Within r²SCAN+rVV10, the (100) surface of defect chalcopyrite CdAl2S4 (space group I-4) is found to have a VBM depth below vacuum of 6.7 eV.

Within r²SCAN+rVV10, MgCoSc₂SbI₄ (space group P3m1, #156) is found to have a volume of 30 Å^3/atom.